crystal; symmetry; system; method; remark; result
K3Cu3W2S7; P2_1; -; r2SCAN meta-GGA; -; "density 3.78 g/cm³; energy above competing phases 42 meV/atom; cohesive energy 4.25 eV/atom"
La2Os3B5; C2; -; r²SCAN+rVV10; -; volume 14.2 Å³/atom
Mg3Zn5Pt4O16; P2/m; (10-1) surface; r2SCAN meta-GGA; may be polar; surface energy 1.62 J/m2
Cs2PrTe2I; P-3m1; (01-12)-oriented surface, against: GaAs; band alignment (HSE06, as a correction to r²SCAN+rVV10); 4f levels left out; "barrier for electrons from GaAs by HSE06 at the most stable face 1.33 eV; barrier for holes from GaAs by HSE06 at the most stable face -0.54 eV; limiting barrier from GaAs by HSE06 -0.54 eV"
AgIn3TeSe4; P1; -; r²SCAN+rVV10; -; magnetic moment 0.00 μB/atom
InGeAsS; P6_3mc; -; r²SCAN+rVV10; -; "shear modulus 21 GPa; Young's modulus 52 GPa"
SnV2I6; P-31m; -; r²SCAN+rVV10; -; share of the positive part of the expansion at 300 K that modes with a negative Grüneisen parameter cancel, by r2SCAN 0.00 %
InAlF4; I4/mcm; -; r2SCAN meta-GGA; -; volume 13.7 Å³/atom
PbHf2GeO8; I-42m; -; HSE06 hybrid DFT; -; calculated band gap 2.64 eV
Co3GeSi2; P2_1; (100)-oriented surface; r2SCAN meta-GGA; -; adsorption energy of whole H2O in r2SCAN -0.60 eV
Al2SbAs; I-42d; (110) surface; r²SCAN+rVV10; -; surface energy 0.85 J/m2
PtSi15O32; C2/m; -; r²SCAN0; -; "density 5.00 g/cm³; energy above competing phases 147 meV/atom"
Sr16PdSn7O32; P2/m; (001)-oriented surface; r2SCAN meta-GGA; -; surface energy 2.00 J/m2
HfTaB3; Cmcm; (010)-oriented surface; r2SCAN meta-GGA; -; work function 4.16 eV
ScIrTe; F-43m; -; r2SCAN meta-GGA; -; formation energy -1.02 eV/atom
Sr2CuNi2GaTe2O12; P-1; (001)-oriented surface, on: cation; r²SCAN+U; -; "adsorption energy of CO on a metal or metalloid ion -0.39 eV; adsorption energy of H2O on a metal or metalloid ion -0.99 eV; adsorption energy of CO on a metal or metalloid ion less that of H2O 0.60 eV"
Dy3InSe6; Pnnm; gap: HSE06, wavelength: 589, thickness: 500; r2SCAN meta-GGA; 4f levels left out; calculated Kane energy of the transition across the least direct gap 0.00 eV
In17N12; P-4m2; -; r²SCAN+rVV10; -; magnetic moment 0.00 μB/atom
Ba3SrC6; Cm; (111)-oriented surface; r²SCAN+rVV10; may be polar; surface energy 0.86 J/m2
WCrGe; I4/mmm; (001)-oriented surface; r2SCAN meta-GGA; -; work function 4.69 eV
molybdenum dichloride dioxide (MoO2Cl2); Fmm2; -; HSE06 hybrid DFT; -; "calculated least direct gap 3.36 eV; calculated band gap with spin-orbit coupling 3.26 eV"
RhZr2Te6; C2/m; -; r2SCAN meta-GGA; -; bulk modulus 19 GPa
Mg2P2Se6; R-3; -; HSE06 hybrid DFT; -; "calculated least direct gap 3.01 eV; calculated band gap with spin-orbit coupling 2.99 eV"
Tc3Co; R-3m; (0001)-oriented surface; RPBE; -; adsorption energy of whole N2 in RPBE -0.50 eV